Calculated properties

| formula | case | functional | remark | ΔBE(Hf 4f7/2) vs. the substrate peak [eV] |
|---|---|---|---|---|
| am-HfO2 with a surface F concentration of 6.7 at./nm² | surface Hf atom (bonded to 5 O and F, and to C of the adsorbate; 3.3 Å below the adsorbate-free surface's top heavy atom) beside intact adsorbed AlMe3, surface coverage 0.84 nm⁻² | HSE06 ΔSCF on r2SCAN+rVV10 geometries | its lab check passed, but had no case like this; one small patch, and a learned potential made the glass; the surface is metastable, as it has a lower form; less sure for a transition metal in a compound | 0.83 |